DFT results

Calculations on the band of the O-H stretch of hydrogen-bonded OH bonded to Si (one mode per cell) at the reacting site before the step O-MoOCl3* + H2O → O-MoOCl2(OH)* + HCl (earlier: MoOCl4 binds at O-H and loses Cl as HCl) on (101) surface of α-cristobalite SiO2 with 4.9 Q³ silanols/nm² (1.6 nm² surface cell) with r²SCAN+rVV10 (remark: such values missed their lab check in r2SCAN+rVV10) yield a harmonic vibrational frequency of 3672 cm-1 and a harmonic frequency with H replaced by D of 2674 cm-1.